Relaxed structures from a DFT study of Al on La's site next to a vacancy of O in La2O3 (P-3m1); at a 4-fold site of O

They can include metastable forms, forms that only their symmetry keeps from distorting, and reference structures, such as a clean host or a free molecule. Many lattices were held, and may come from another functional. Learned potentials proposed many of the starting structures, and made any amorphous part.

A supercell with the defect (1 Al, 27 La and 41 O atoms, charge -1, net moment 1 μB), relaxed in r2SCAN:
69
Lattice="9.8381 -3.408 0 1.9676 -10.224 -6.127 -1.9676 10.224 -6.127" pbc="T T T"
La 1.942 -1.12 -10.789
La 7.855 -4.568 -10.696
La 5.918 -1.174 -10.746
O 3.898 -2.272 -10.069
O 1.983 1.14 -10.131
O 5.948 1.147 -10.086
O 9.882 -5.721 -10.034
O 7.931 -2.272 -10.02
O 9.874 -8.063 -8.25
O 3.929 -4.536 -8.327
O 1.924 -1.125 -8.287
O 5.901 -1.143 -8.284
O 0.034 2.313 -8.281
O 3.947 2.286 -8.328
O 7.863 2.358 -8.286
O 7.806 -4.537 -8.205
La 7.829 -9.116 -7.661
La 2.057 -5.793 -7.65
La 5.853 -5.756 -7.658
La 9.786 -5.755 -7.672
La 3.909 -2.264 -7.667
La 7.893 -2.257 -7.654
La 5.92 1.144 -7.676
La 1.989 1.152 -7.68
La 3.909 4.589 -7.677
La 0.002 4.609 -7.65
O 10.009 -10.348 -6.185
O 3.941 -0.008 -6.203
O 1.977 3.489 -6.197
O -0.016 7.014 -6.22
O 7.773 -6.907 -6.134
O 1.959 -3.389 -6.116
O 9.819 -3.371 -6.132
O 7.873 0.037 -6.145
O 5.871 3.405 -6.079
O 3.983 6.794 -6.065
O 6.231 -10.408 -6.038
O 3.851 -6.462 -5.991
O 5.868 -3.374 -6.036
O 7.584 6.602 -6.013
La 5.914 -7.962 -4.682
La 1.992 -7.93 -4.651
La 7.84 -4.52 -4.656
La 1.94 -1.108 -4.748
La -0.007 2.29 -4.737
La 4.01 2.323 -4.73
La 9.852 -7.922 -4.61
La 3.922 -4.507 -4.616
La 5.893 -1.172 -4.633
La 7.811 2.259 -4.569
La 1.97 5.7 -4.643
O 2.008 1.191 -4.164
O 5.909 -5.682 -3.961
O 9.856 -5.643 -4
O 7.928 -2.239 -3.976
O 5.867 1.065 -3.966
O -0.012 4.516 -3.996
O 1.921 -5.657 -3.9
O 3.849 -2.154 -3.928
O 3.822 4.517 -3.934
Al 1.979 1.164 -2.311
O 7.857 -4.532 -2.241
O 5.962 -1.179 -2.195
O 1.89 -0.672 -2.19
O 0.349 2.023 -2.194
O 3.934 -4.439 -2.145
La 9.863 -5.552 -1.524
La 7.972 -2.298 -1.512
La 3.889 -2.097 -1.527

A supercell with the defect (1 Al, 27 La and 41 O atoms, charge -1, net moment 1 μB), relaxed in HSE06:
69
Lattice="9.8381 -3.408 0 1.9676 -10.224 -6.127 -1.9676 10.224 -6.127" pbc="T T T"
La 1.925 -1.135 -10.772
La 0.024 2.314 -10.76
La 7.849 -4.571 -10.692
La 5.918 -1.186 -10.738
O 3.894 -2.261 -10.067
O 1.984 1.136 -10.143
O 5.959 1.143 -10.08
O 9.877 -5.736 -10.03
O 7.941 -2.274 -10.018
O 3.928 -4.523 -8.326
O 1.91 -1.127 -8.296
O 5.905 -1.149 -8.286
O 0.039 2.323 -8.281
O 3.948 2.279 -8.336
O 7.861 2.361 -8.276
O 9.872 -8.073 -8.246
O 7.805 -4.533 -8.203
La 7.825 -9.125 -7.664
La 2.063 -5.799 -7.658
La 9.774 -5.766 -7.682
La 5.853 -5.745 -7.662
La 7.902 -2.255 -7.664
La 3.902 -2.249 -7.676
La 1.992 1.148 -7.694
La 5.919 1.136 -7.679
La 0.008 4.617 -7.653
La 3.896 4.584 -7.687
O 10.053 -10.382 -6.194
O 3.929 -0.015 -6.231
O 1.985 3.514 -6.213
O -0.004 7.065 -6.244
O 6.282 -10.409 -6.063
O 7.759 -6.922 -6.137
O 1.944 -3.362 -6.103
O 9.811 -3.358 -6.135
O 7.872 0.033 -6.141
O 5.843 3.381 -6.058
O 3.818 -6.433 -6.001
O 5.871 -3.376 -6.015
O 7.564 6.558 -6.03
O 3.982 6.778 -6.032
La 5.929 -7.967 -4.666
La 1.934 -1.107 -4.746
La -0.011 2.291 -4.736
La 4.018 2.332 -4.717
La 9.854 -7.908 -4.584
La 3.922 -4.502 -4.615
La 7.831 -4.513 -4.64
La 5.896 -1.186 -4.62
La 1.977 5.704 -4.627
La 7.79 2.245 -4.546
O 2.007 1.197 -4.188
O 5.902 -5.69 -3.965
O 9.846 -5.639 -3.996
O 7.932 -2.242 -3.972
O 5.856 1.048 -3.963
O -0.014 4.524 -4.005
O 1.917 -5.645 -3.889
O 3.846 -2.148 -3.931
O 3.812 4.517 -3.919
Al 1.977 1.167 -2.334
O 7.843 -4.536 -2.242
O 3.936 -4.434 -2.155
O 5.971 -1.192 -2.201
O 1.888 -0.67 -2.214
O 0.344 2.025 -2.217
La 9.864 -5.541 -1.529
La 7.979 -2.302 -1.517
La 3.886 -2.088 -1.539

A supercell with the defect (1 Al, 27 La and 41 O atoms, charge -1, net moment 1 μB), relaxed in PBEsol:
69
Lattice="9.8381 -3.408 0 1.9676 -10.224 -6.127 -1.9676 10.224 -6.127" pbc="T T T"
La 1.924 -1.138 -10.768
La 7.847 -4.574 -10.693
La 5.917 -1.199 -10.737
O 3.891 -2.265 -10.063
O 1.982 1.141 -10.138
O 5.956 1.132 -10.08
O 9.883 -5.732 -10.025
O 7.948 -2.27 -10.017
O 9.874 -8.068 -8.255
O 3.929 -4.521 -8.324
O 5.907 -1.159 -8.291
O 1.915 -1.123 -8.293
O 0.043 2.333 -8.277
O 3.952 2.28 -8.346
O 7.859 2.359 -8.283
O 7.802 -4.534 -8.204
La 2.057 -5.8 -7.666
La 9.78 -5.762 -7.674
La 7.909 -2.256 -7.663
La 3.904 -2.247 -7.672
La 5.92 1.127 -7.68
La 1.996 1.153 -7.695
La 3.892 4.584 -7.692
La 7.856 -9.153 -7.644
La 5.85 -5.718 -7.641
La 0.008 4.628 -7.649
O -0.008 7.081 -6.261
O 10.039 -10.377 -6.212
O 3.949 -0.004 -6.237
O 2.01 3.528 -6.213
O 6.292 -10.419 -6.074
O 7.766 -6.927 -6.131
O 1.936 -3.358 -6.098
O 9.806 -3.358 -6.135
O 7.857 0.035 -6.138
O 5.841 3.378 -6.051
O 3.792 -6.428 -6.003
O 5.864 -3.39 -6.022
O 7.557 6.551 -6.043
O 3.982 6.751 -5.998
La 1.926 -1.106 -4.752
La 5.938 -7.967 -4.664
La -0.017 2.291 -4.741
La 4.015 2.327 -4.741
La 1.993 -7.898 -4.63
La 9.847 -7.902 -4.586
La 3.913 -4.496 -4.618
La 7.827 -4.514 -4.646
La 5.894 -1.179 -4.622
La 1.994 5.694 -4.625
La 7.785 2.246 -4.547
O 2.009 1.203 -4.202
O 5.893 -5.692 -3.973
O 9.842 -5.637 -3.994
O 7.927 -2.243 -3.978
O -0.011 4.526 -4.013
O 1.913 -5.642 -3.883
O 3.846 -2.145 -3.941
O 5.853 1.053 -3.933
O 3.824 4.5 -3.886
O 7.837 -4.535 -2.252
Al 1.979 1.172 -2.329
O 3.932 -4.428 -2.161
O 5.971 -1.206 -2.2
O 1.886 -0.684 -2.232
O 0.326 2.033 -2.235
La 9.862 -5.543 -1.531
La 7.986 -2.306 -1.523
La 3.868 -2.084 -1.545

A supercell with the defect (1 Al, 27 La and 41 O atoms, charge -1, net moment 1 μB), relaxed in RPBE:
69
Lattice="9.8381 -3.408 0 1.9676 -10.224 -6.127 -1.9676 10.224 -6.127" pbc="T T T"
La 5.917 -1.173 -10.753
La 1.935 -1.121 -10.797
La 7.85 -4.573 -10.697
O 3.895 -2.267 -10.077
O 1.98 1.137 -10.144
O 5.952 1.148 -10.093
O 9.881 -5.726 -10.037
O 7.927 -2.276 -10.027
O 3.933 -4.531 -8.316
O 1.916 -1.125 -8.29
O 5.901 -1.142 -8.29
O 0.031 2.312 -8.29
O 3.944 2.284 -8.326
O 7.865 2.359 -8.289
O 9.864 -8.068 -8.244
O 7.799 -4.54 -8.201
La 7.805 -9.111 -7.662
La 5.85 -5.781 -7.662
La 9.778 -5.76 -7.674
La 3.905 -2.256 -7.669
La 7.892 -2.257 -7.657
La 5.921 1.144 -7.681
La 1.985 1.15 -7.685
La 0.003 4.607 -7.652
La 3.908 4.589 -7.68
La 2.054 -5.785 -7.645
O 10.016 -10.355 -6.179
O 7.753 -6.921 -6.16
O 3.937 -0.016 -6.208
O 1.965 3.496 -6.201
O -0.014 7.012 -6.225
O 1.957 -3.389 -6.119
O 9.818 -3.359 -6.126
O 7.87 0.039 -6.143
O 5.87 3.399 -6.079
O 3.973 6.781 -6.055
O 6.224 -10.387 -6.048
O 3.879 -6.479 -5.999
O 5.878 -3.357 -6.015
O 7.592 6.597 -6.013
La 5.908 -7.963 -4.692
La 1.989 -7.934 -4.658
La 7.84 -4.508 -4.654
La 1.942 -1.102 -4.741
La 0.005 2.294 -4.726
La 4.014 2.321 -4.739
La 9.856 -7.923 -4.613
La 3.929 -4.508 -4.624
La 5.896 -1.178 -4.63
La 7.802 2.254 -4.566
La 1.97 5.703 -4.641
O 2.021 1.197 -4.157
O 5.916 -5.681 -3.965
O 9.855 -5.641 -4.004
O 7.939 -2.232 -3.962
O 5.851 1.061 -3.959
O -0.014 4.523 -3.988
O 1.924 -5.657 -3.913
O 3.848 -2.157 -3.928
O 3.815 4.502 -3.928
Al 2.024 1.186 -2.274
O 7.858 -4.53 -2.234
O 3.935 -4.443 -2.153
O 5.965 -1.185 -2.183
O 1.909 -0.674 -2.166
O 0.364 2.042 -2.166
La 9.868 -5.55 -1.524
La 7.982 -2.292 -1.507
La 3.89 -2.105 -1.526
